{"formula": "PtBr2I2", "sg": "Cmmm", "case": "Se incorporated on the I sublattice, 1 in 10", "xc": "r²SCAN+D3(BJ)", "total spin moment ms of the cell [μ_B]": 1, "maximum spin magnetic moment on a single atom [μ_B]": 0.559}
{"formula": "InTaO4", "sg": "Pnc2", "case": "neutral Ta-on-In antisite, 24-atom cell", "xc": "DFT-PBEsol", "remark": "doubtful: the moment doesn't fit the electron count, so bands are partly filled on this k-mesh", "total spin moment ms of the cell [μ_B]": 0.707, "maximum spin magnetic moment on a single atom [μ_B]": 0.158}
{"formula": "B4PAsSb2", "sg": "R3m", "case": "neutral missing Sb atom (site 2 of 2), 32-atom cell", "xc": "mBJ", "total spin moment ms of the cell [μ_B]": 1, "maximum spin magnetic moment on a single atom [μ_B]": 0.336}
{"formula": "SbSeCl", "sg": "R-3m", "case": "Sn incorporated on the Sb sublattice, 1 in 8", "xc": "DFT (LDA)", "remark": "doubtful", "total spin moment ms of the cell [μ_B]": 0.018, "maximum spin magnetic moment on a single atom [μ_B]": 0.005}
{"formula": "wolframite-type zinc tungstate", "case": "Na incorporated on the W sublattice, 1 in 4", "xc": "DFT-r2SCAN", "total spin moment ms of the cell [μ_B]": 5, "maximum spin magnetic moment on a single atom [μ_B]": 0.826}
{"formula": "chalcopyrite copper indium diselenide", "case": "Ru incorporated on the In sublattice, 1 in 8", "xc": "DFT-r2SCAN", "total spin moment ms of the cell [μ_B]": 1, "maximum spin magnetic moment on a single atom [μ_B]": 0.859}
{"formula": "wolframite-type InVO4", "sg": "P2/c", "case": "Zn substituting for V, 1 in 4", "xc": "DFT-PBEsol", "total spin moment ms of the cell [μ_B]": 3, "maximum spin magnetic moment on a single atom [μ_B]": 0.455}
{"formula": "24R-silicon carbide", "sg": "R3m", "case": "Be incorporated on the Si sublattice (site 4 of 8), 12.5% Be", "xc": "r²SCAN+D4", "remark": "doubtful", "total spin moment ms of the cell [μ_B]": 0.359, "maximum spin magnetic moment on a single atom [μ_B]": 0.168}
{"formula": "ordered AlP0.2Sb0.8", "sg": "I-4", "case": "neutral missing Al atom (next to 4 Sb), 40-atom cell", "xc": "r²SCAN+D3(BJ)-ATM", "remark": "doubtful: the moment doesn't fit the electron count, so bands are partly filled on this k-mesh", "total spin moment ms of the cell [μ_B]": 0.750, "maximum spin magnetic moment on a single atom [μ_B]": 0.070}
{"formula": "BaCa2MgSi2O8", "sg": "P-3", "case": "Ag incorporated on the Ca sublattice, 1 in 6", "xc": "DFT-r2SCAN", "total spin moment ms of the cell [μ_B]": 1, "maximum spin magnetic moment on a single atom [μ_B]": 0.410}
{"formula": "Ta2SnO6", "sg": "C2/c", "case": "Cr substituting for Ta, 1 in 8", "xc": "optB88-vdW+U", "total spin moment ms of the cell [μ_B]": 1.047, "maximum spin magnetic moment on a single atom [μ_B]": 2.000}
{"formula": "rhombohedral lanthanum aluminum oxide", "case": "Re incorporated on the Al sublattice, 1 in 8", "xc": "DFT-r2SCAN", "total spin moment ms of the cell [μ_B]": 2, "maximum spin magnetic moment on a single atom [μ_B]": 1.132}
{"formula": "Ba4Sn3O10 (barium tin oxide)", "sg": "I4/mmm", "case": "Bi incorporated on the Sn sublattice (site 1 of 2), 1 in 6", "xc": "DFT (LDA)", "remark": "doubtful", "total spin moment ms of the cell [μ_B]": 0.375, "maximum spin magnetic moment on a single atom [μ_B]": 0.070}
{"formula": "Cd4Se3Te", "sg": "P3m1", "case": "Bi substituting for Se (site 1 of 6), 1 in 18", "xc": "AM05", "remark": "doubtful", "total spin moment ms of the cell [μ_B]": 0.393, "maximum spin magnetic moment on a single atom [μ_B]": 0.145}
{"formula": "Hf3Zr2SSe9", "sg": "P3m1", "case": "neutral Se vacancy (site 8 of 9), 45-atom cell", "xc": "r²SCAN+D3(BJ)-ATM", "remark": "doubtful: the moment doesn't fit the electron count, so bands are partly filled on this k-mesh", "total spin moment ms of the cell [μ_B]": 1.804, "maximum spin magnetic moment on a single atom [μ_B]": 0.261}
{"formula": "CsKPdH4", "sg": "I-4m2", "case": "neutral H interstitial, 56-atom cell", "xc": "DFT-r2SCAN", "total spin moment ms of the cell [μ_B]": 1, "maximum spin magnetic moment on a single atom [μ_B]": 0.190}
{"formula": "ordered Sc0.5Al0.5N", "sg": "R3m", "case": "neutral missing Sc atom (site 1 of 2), 32-atom cell", "xc": "SCAN+rVV10", "total spin moment ms of the cell [μ_B]": 3.001, "maximum spin magnetic moment on a single atom [μ_B]": 0.562}
{"formula": "CaY2Se4 (calcium yttrium selenide)", "sg": "P2/m", "case": "neutral Ca self-interstitial, 28-atom cell", "xc": "DFT-HSE06", "remark": "doubtful", "total spin moment ms of the cell [μ_B]": 0.498, "maximum spin magnetic moment on a single atom [μ_B]": 0.037}
{"formula": "ordered In0.25Ga0.5Al0.25P", "sg": "P3m1", "case": "neutral missing Al atom, 32-atom cell", "xc": "DFT-PBEsol", "remark": "doubtful: the moment doesn't fit the electron count, so bands are partly filled on this k-mesh", "total spin moment ms of the cell [μ_B]": 0.666, "maximum spin magnetic moment on a single atom [μ_B]": 0.104}
{"formula": "RaMnTeO6", "sg": "P312", "case": "neutral Mn self-interstitial, 27-atom cell", "xc": "DFT-r2SCAN", "total spin moment ms of the cell [μ_B]": 16, "maximum spin magnetic moment on a single atom [μ_B]": 4.283}
{"formula": "Na2Li2HfO4 (sodium lithium hafnium oxide)", "sg": "C2/m", "case": "neutral missing Na atom, 27-atom cell", "xc": "vdW-DF-cx", "total spin moment ms of the cell [μ_B]": 1, "maximum spin magnetic moment on a single atom [μ_B]": 0.270}
{"formula": "geikielite (MgTiO3)", "sg": "R-3", "case": "Ru substituting for Ti, 1 in 14", "xc": "DFT-r2SCAN", "total spin moment ms of the cell [μ_B]": 2}
{"formula": "2H-tin(IV) sulfide", "sg": "P-3m1", "case": "Cu incorporated on the Sn sublattice, 1 in 9", "xc": "r²SCAN+rVV10", "total spin moment ms of the cell [μ_B]": 1, "maximum spin magnetic moment on a single atom [μ_B]": 0.293}
{"formula": "Cs2PbTe2 (cesium lead telluride)", "sg": "C2/c", "case": "In incorporated on the Pb sublattice, 1 in 6", "xc": "AM05", "total spin moment ms of the cell [μ_B]": 1, "maximum spin magnetic moment on a single atom [μ_B]": 0.188}
{"formula": "Al2Te2ClBr", "sg": "Cm", "case": "neutral Cl vacancy, 36-atom cell", "xc": "r²SCAN+D3(BJ)", "total spin moment ms of the cell [μ_B]": 1, "maximum spin magnetic moment on a single atom [μ_B]": 0.346}
{"formula": "CaRuO4 (calcium ruthenium oxide)", "sg": "I4_1/amd", "case": "neutral Ca self-interstitial, 48-atom cell", "xc": "DFT-PBEsol", "total spin moment ms of the cell [μ_B]": 0.006, "maximum spin magnetic moment on a single atom [μ_B]": 0.787}
{"formula": "LaAlTa2O8", "sg": "Cm", "case": "neutral Al-on-Ta antisite (site 2 of 2), 24-atom cell", "xc": "DFT-PBEsol", "remark": "doubtful", "total spin moment ms of the cell [μ_B]": 2, "maximum spin magnetic moment on a single atom [μ_B]": 0.884}
{"formula": "ScPd2Ni intermetallic", "sg": "P4/mmm", "case": "neutral antisite Pd on the Sc sublattice, 32-atom cell", "xc": "DFT (LDA)", "remark": "doubtful", "total spin moment ms of the cell [μ_B]": 1.451}
{"formula": "ordered Cs0.5Rb0.5Br0.5I0.5", "sg": "P4/mmm", "case": "S incorporated on the Br sublattice, 1 in 8", "xc": "DFT-PBEsol", "total spin moment ms of the cell [μ_B]": 1, "maximum spin magnetic moment on a single atom [μ_B]": 0.439}
{"formula": "Mn2CoAl intermetallic", "sg": "F-43m", "case": "Na incorporated on the Mn sublattice (next to 4 Co and 4 Mn), 1 in 16", "xc": "DFT-r2SCAN", "remark": "doubtful: the moment doesn't fit the electron count, so bands are partly filled on this k-mesh", "total spin moment ms of the cell [μ_B]": 59.49, "maximum spin magnetic moment on a single atom [μ_B]": 3.666}
{"formula": "La3CrAlS7 (lanthanum chromium aluminum sulfide)", "sg": "P6_3", "case": "neutral interstitial O atom, 24-atom cell", "xc": "DFT-PBEsol", "remark": "doubtful: the moment doesn't fit the electron count, so bands are partly filled on this k-mesh", "total spin moment ms of the cell [μ_B]": 7.5, "maximum spin magnetic moment on a single atom [μ_B]": 3.130}
{"formula": "YScInN3", "sg": "C2", "case": "Pb substituting for In (site 1 of 2), 1 in 6", "xc": "DFT-r2SCAN", "total spin moment ms of the cell [μ_B]": 1, "maximum spin magnetic moment on a single atom [μ_B]": 0.173}